Calculated properties

Within PET-MAD-S 1.6 (machine-learned potential), GaAl2PAs2 (I-4m2) (-1% uniaxial strain along [001]) is found to have an average lattice thermal conductivity at 300 K of 34.93 W m-1 K-1, a lattice thermal conductivity κ⊥ (normal to c) at 300 K of 39.65 W m-1 K-1 and a mean κ_lat of the monoisotopic crystal at T = 300 K of 35.44 W m-1 K-1.

Within GGA-PBEsol, Mg2SeS (P3m1) (1 + 1 superlattice) is found to have an average lattice thermal conductivity at 300 K of 13.72 W m-1 K-1, a lattice thermal conductivity κ⊥ (normal to c) at 300 K of 14.98 W m-1 K-1, a lattice thermal conductivity in the c direction at 300 K of 11.19 W m-1 K-1 and a mean κ_lat of the monoisotopic crystal at T = 300 K of 14.46 W m-1 K-1.